First-principles data

Crystal; Space group; Functional; Remark; Result
CuAu-ordered In0.5Ga0.5P; -; PET-OMAD-S (machine-learned potential); -; volume per atom 22.7 Å³/atom
ZrCu6Al intermetallic; P4/mmm, #123; PBEsol; without LO-TO splitting; highest-frequency Γ mode without LO–TO splitting 297 1/cm
NaLi2Nb3O6 (sodium lithium niobium oxide); Cm, #8; BLYP; -; "ε_∞ (isotropic average) 8.284; directionally averaged long-wavelength refractive index 2.878"
Li3As; Fm-3m; MS0; -; calculated electronic band gap 1.64 eV